Simulation summary

| formula | system | functional | remark | result |
|---|---|---|---|---|
| baddeleyite (ZrO₂) | fluorine on the oxygen site paired with scandium on the zirconium site (F_O–Sc_Zr), in its lowest form at each charge | DFT-HSE06 | the supercell may bias an open shell's anisotropy; not checked against measurements | linear strain dependence of the formation energy under in-plane biaxial tension on (001), defect charge +1, Fermi level pinned at the valence band edge 11 meV/%; first derivative of the defect formation energy with respect to tensile strain, [100] uniaxial stress, q = +1, Fermi level pinned at the top of the valence band 3 meV/% |
| OH-terminated α-cristobalite SiO₂(101) with 4.9 single Si-OH groups per nm² | band of the rock of CH3 bonded to C (mixed with the skeletal bend at CH bonded to two C and O; the 5th highest in wavenumber of 5 such; 2 modes per cell) at the reacting site after the step O-H* + Hf(OiPr)4 → O-Hf(OiPr)3* + iPrOH, 1.6 nm² cell | r2SCAN+rVV10 | such values missed their lab check in r2SCAN+rVV10; the product may have lower forms; less sure, as it couples to atoms that were held | min. harmonic freq. in the band 412 cm⁻¹; maximum harmonic wavenumber among the band's modes 418 cm⁻¹ |
| amorphous In-Ga oxide (In:Ga = 3:1) | O atom (bonded to 4 In; to 3 In and 1 Ga without the defect; 3.62 Å from the defect) at an O vacancy holding one H (charge +1; as H on metal; the missing O was bonded to 3 In; nearest metals In at 2.2 Å, In at 2.5 Å, In at 2.6 Å, In at 2.8 Å and Ga at 3.0 Å) | DFT-r2SCAN | such values missed their lab check; a learned potential made the glass | ¹⁷O C_Q -2.21 MHz; quadrupolar asymmetry 0.06 |
| single Ru atom adsorbed on a pseudomorphic Cu bilayer on Mo(110) | - | r2SCAN+rVV10 | probably depends on the cell's size; functionals disagree on its spin; the added element's arrangement is assumed | adatom–Cu bond length (shortest) at the lowest-barrier diffusion transition state 2.40 Å; adatom z coordinate at the saddle point of the easiest hop, with the clean surface's topmost atom at z = 0 0.08 Å; Bader charge at the saddle point of the lowest-barrier hop -0.12 e; abs(μ_spin) on the adatom (Hirshfeld, easiest-hop saddle) 1.54 μ_B |